Computed values

DFT (PBEsol) run on SrCd2Bi2 (#12), on the lattice of SrZn2Bi2 finished: calculated band gap = 0.00 eV
GLLB-SC run on marcasite-type RuTe2 (Pnnm) finished: calculated band gap = 0.49 eV [experiment: RuTe2 (phase not stated): band gap = 0.25 eV]
M06-SX run on ScSb3Se2Te4 (#6) finished: calculated band gap = 1.08 eV
r²SCAN+rVV10 run on 2H-MoTe2 (#194) finished: calculated band gap = 0.87 eV [experiment: band gap = 1.0 eV (2H, bulk, indirect)]